DFT results

Q: What does r²SCAN+rVV10 give for In-doped polar orthorhombic ZrO₂ (Pca2₁) with In on 6.25% of cation sites and charge-compensating vacancies on 1.56% of O sites ((111) film, 0% biaxial strain, Zr₃₀In₂O₆₃ SQS cell, homogeneous polarization switching via Pbcm with O crossing the cation planes) (remark: this method missed its lab check; real films switch at far lower fields)?
A: The intrinsic coercive field from the path's steepest slope (forward) is 16.3 MV/cm and the intrinsic coercive field from the path's steepest slope (backward) is 14.9 MV/cm.

Task: estimate the DFT-LDA result for Pca2₁ ZrO₂ with an uncompensated oxygen-vacancy concentration of 1.56% of the O sublattice ((111) film, in-plane strain 0% (biaxial), Zr₃₂O₆₃ cell, uniform P → −P with polar and spacer layers swapped) (remark: the same calculation in r2SCAN+rVV10 missed its lab check; real films switch at far lower fields).
Answer: intrinsic coercive field from the path's steepest slope (forward) 11.0 MV/cm and intrinsic coercive field from the path's steepest slope (backward) 9.3 MV/cm

Task: estimate the DFT-LDA result for polar orthorhombic (Pca21) Hf0.5Zr0.5O2 with Sr on 3.12% of the cation sites and compensating vacancies on 1.56% of the O sites ((001) film at -1% biaxial strain, one quasi-random Zr16Hf15SrO63 cell, uniform polarization reversal with oxygen crossing the cation planes, through Pbcm) (remark: the same calculation in r2SCAN+rVV10 missed its lab check; real films switch at far lower fields).
Answer: intrinsic coercive field from the path's steepest slope (forward) 18.9 MV/cm and intrinsic coercive field from the path's steepest slope (backward) 20.8 MV/cm

Q: What does DFT-LDA give for wurtzite GaN with Sr on 12.5% of the cation sites and Hf on 12.5% of the cation sites (stress-free, one quasi-random Ga36Sr6Hf6N48 cell, uniform polarization reversal through the layered hexagonal structure) (remark: the same calculation in r2SCAN+rVV10 missed its lab check; real films switch at far lower fields)?
A: The intrinsic coercive field from the path's steepest slope (forward) is 28.4 MV/cm and the intrinsic coercive field from the path's steepest slope (backward) is 27.8 MV/cm.

Q: What does DFT (PBEsol) give for wurtzite AlN with Ca on 8.33% of the cation sites and Ti on 8.33% of the cation sites ((0001) film at +2% biaxial strain, one quasi-random Al40Ca4Ti4N48 cell, uniform polarization reversal through the layered hexagonal structure) (remark: the same calculation in r2SCAN+rVV10 missed its lab check; real films switch at far lower fields)?
A: The intrinsic coercive field from the path's steepest slope (forward) is 20.2 MV/cm and the intrinsic coercive field from the path's steepest slope (backward) is 18.9 MV/cm.

Q: What does r2SCAN meta-GGA give for La-doped polar orthorhombic ZrO₂ (Pca2₁) with La on 6.25% of cation sites and charge-compensating vacancies on 1.56% of O sites (uniform switching through the tetragonal structure, (001) film, ε_biax = 0%, one quasirandom Zr₃₀La₂O₆₃ cell) (remark: the same calculation in r2SCAN+rVV10 missed its lab check; real films switch at far lower fields)?
A: The intrinsic coercive field from the path's steepest slope (forward) is 9.6 MV/cm and the intrinsic coercive field from the path's steepest slope (backward) is 5.5 MV/cm.

Q: What does DFT (PBEsol) give for wurtzite GaN with Zn on 12.5% of the cation sites and Sn on 12.5% of the cation sites (stress-free, one quasi-random Ga36Zn6Sn6N48 cell, uniform polarization reversal through the layered hexagonal structure) (remark: the same calculation in r2SCAN+rVV10 missed its lab check; real films switch at far lower fields)?
A: The intrinsic coercive field from the path's steepest slope (forward) is 31.2 MV/cm and the intrinsic coercive field from the path's steepest slope (backward) is 31.0 MV/cm.

Q: What does r2SCAN meta-GGA give for polar o-ZrO₂ co-doped on the cation sublattice with Ge (6.25%) and Sn (6.25%) (fully relaxed, one Zr₂₈Ge₂Sn₂O₆₄ SQS, uniform shift-across (SA) switching path through Pbcm, O passing through the cation planes) (remark: the same calculation in r2SCAN+rVV10 missed its lab check; real films switch at far lower fields)?
A: The intrinsic coercive field from the path's steepest slope (forward) is 16.7 MV/cm and the intrinsic coercive field from the path's steepest slope (backward) is 17.3 MV/cm.

Q: What does r²SCAN+rVV10 give for charge-compensated La/Gd co-doped polar orthorhombic Hf₀.₅Zr₀.₅O₂ (Pca2_1) with La on 3.12% and Gd on 3.12% of cation sites and vacancies on 1.56% of O sites (fully relaxed, one Hf₁₅Zr₁₅LaGdO₆₃ SQS, uniform shift-across (SA) switching path through Pbcm, O passing through the cation planes) (remark: this method missed its lab check; real films switch at far lower fields)?
A: The intrinsic coercive field from the path's steepest slope (forward) is 16.1 MV/cm and the intrinsic coercive field from the path's steepest slope (backward) is 16.6 MV/cm.

Q: What does r2SCAN meta-GGA give for wurtzite-type GaN containing 2.08 at.% substitutional arsenic on an anion basis (mechanically free, Ga₄₈N₄₇As cell, homogeneous polarity inversion along the layered hexagonal pathway) (remark: the same calculation in r2SCAN+rVV10 missed its lab check; real films switch at far lower fields)?
A: The intrinsic coercive field from the path's steepest slope (forward) is 37.1 MV/cm and the intrinsic coercive field from the path's steepest slope (backward) is 37.2 MV/cm.

Task: estimate the r2SCAN meta-GGA result for wurtzite Al0.67Sc0.33N with P on 2.08% of the anion sites (stress-free, one quasi-random Al32Sc16PN47 cell, uniform polarization reversal through the layered hexagonal structure) (remark: the same calculation in r2SCAN+rVV10 missed its lab check; real films switch at far lower fields).
Answer: intrinsic coercive field from the path's steepest slope (forward) 15.4 MV/cm and intrinsic coercive field from the path's steepest slope (backward) 15.0 MV/cm

Q: What does r2SCAN meta-GGA give for polar o-ZrO₂ co-doped on the cation sublattice with Ba (3.12%) and Nb (6.25%) (zero stress, single Zr₂₉Nb₂BaO₆₄ SQS, homogeneous polarization switching via the tetragonal phase) (remark: the same calculation in r2SCAN+rVV10 missed its lab check; real films switch at far lower fields)?
A: The intrinsic coercive field from the path's steepest slope (forward) is 9.4 MV/cm and the intrinsic coercive field from the path's steepest slope (backward) is 8.0 MV/cm.

Q: What does r2SCAN meta-GGA give for polar orthorhombic (Pca21) HfO2 with Ce on 12.5% of the cation sites ((111) film at -2% biaxial strain, one quasi-random Hf28Ce4O64 cell, uniform polarization reversal with the polar and spacer layers swapping roles) (remark: the same calculation in r2SCAN+rVV10 missed its lab check; real films switch at far lower fields)?
A: The intrinsic coercive field from the path's steepest slope (forward) is 8.9 MV/cm and the intrinsic coercive field from the path's steepest slope (backward) is 7.3 MV/cm.

Task: estimate the r2SCAN meta-GGA result for polar orthorhombic (Pca21) HfO2 with Al on 6.25% of the cation sites and V on 6.25% of the cation sites (stress-free, one quasi-random Hf28Al2V2O64 cell, uniform polarization reversal with oxygen crossing the cation planes, through Pbcm) (remark: the same calculation in r2SCAN+rVV10 missed its lab check; real films switch at far lower fields).
Answer: intrinsic coercive field from the path's steepest slope (forward) 13.2 MV/cm and intrinsic coercive field from the path's steepest slope (backward) 15.2 MV/cm

Q: What does r²SCAN+rVV10 give for ZrO₂ (Pca2₁) ((011) film, ε_biax = -1%, homogeneous ferroelectric switching with a tetragonal intermediate structure) (remark: this method missed its lab check; real films switch at far lower fields)?
A: The intrinsic coercive field from the path's steepest slope (forward) is 10.8 MV/cm and the intrinsic coercive field from the path's steepest slope (backward) is 10.7 MV/cm.

Q: What does r2SCAN meta-GGA give for ZrO₂ in the polar orthorhombic Pca2_1 structure with N substituted on 3.12% and F on 3.12% of the anion sites (tetragonal-phase-mediated homogeneous ferroelectric switching, Zr₃₂O₆₀N₂F₂ supercell, zero external stress) (remark: the same calculation in r2SCAN+rVV10 missed its lab check; real films switch at far lower fields)?
A: The intrinsic coercive field from the path's steepest slope (forward) is 11.2 MV/cm and the intrinsic coercive field from the path's steepest slope (backward) is 10.3 MV/cm.

Task: estimate the DFT (PBEsol) result for polar orthorhombic (Pca21) HfO2 with In on 6.25% of the cation sites and compensating vacancies on 1.56% of the O sites ((111) film at +2% biaxial strain, one quasi-random Hf30In2O63 cell, uniform polarization reversal with oxygen crossing the cation planes, through Pbcm) (remark: the same calculation in r2SCAN+rVV10 missed its lab check; real films switch at far lower fields).
Answer: intrinsic coercive field from the path's steepest slope (forward) 18.8 MV/cm and intrinsic coercive field from the path's steepest slope (backward) 19.7 MV/cm

Task: estimate the DFT-LDA result for Sc-doped polar orthorhombic HfO₂ (Pca2₁) with Sc on 12.5% of cation sites and charge-compensating vacancies on 3.12% of O sites ((111) film, -2% biaxial strain, Hf₂₈Sc₄O₆₂ SQS cell, homogeneous polarization switching via Pbcm with O crossing the cation planes) (remark: the same calculation in r2SCAN+rVV10 missed its lab check; includes an atom's hop to another site; real films switch at far lower fields).
Answer: intrinsic coercive field from the path's steepest slope (forward) 21.0 MV/cm and intrinsic coercive field from the path's steepest slope (backward) 22.1 MV/cm